Calculated properties

According to r2SCAN+rVV10, Ag2InGaSe4 (space group I-4) has an electron effective mass in the ab plane of 0.097 m_e and an electron effective mass me* along the c direction of 0.085 m_e.
According to r2SCAN+rVV10, C8F8 (space group I41/a) has an electron effective mass in the ab plane of 26 m_e and an electron effective mass me* along the c direction of 30 m_e.
At the r2SCAN level, Fr2Bi2O5 (space group P1) shows a me* at 12° from the (100) plane normal of 1.5 m_e, an effective mass of electrons at an angle of 7° to the crystallographic c axis of 4.1 m_e and a me* at 21° from [11−1] of 5.7 m_e.
At the r2SCAN+rVV10 level, ZnMnAl4Se8 (space group P-4) shows an electron effective mass in the ab plane of 0.77 m_e and an electron effective mass me* along the c direction of 0.86 m_e.
According to r2SCAN, YSi3N5 (space group P2_12_12_1) has an electron effective mass me* along the c direction of 2.6 m_e, an effective electron mass in the a direction of 2.7 m_e and an electron effective mass along [010] of 4.3 m_e.
At the r2SCAN level, Sc3BS6 (space group Cmc21) shows an effective electron mass in the a direction of 0.45 m_e, an electron effective mass along [010] of 2.0 m_e and an electron effective mass me* along the c direction of 3.6 m_e.
According to r2SCAN, K2BaBe2F8 (space group R-3m) has an electron effective mass in the ab plane of 0.51 m_e and an electron effective mass me* along the c direction of 0.78 m_e.
According to r2SCAN+U, Zn2FeSbO6 (space group P2_1/m) has a me* at 6° from [101] of 0.33 m_e, an electron effective mass along [010] of 0.34 m_e and a me* at 7° from [10−1] of 0.36 m_e.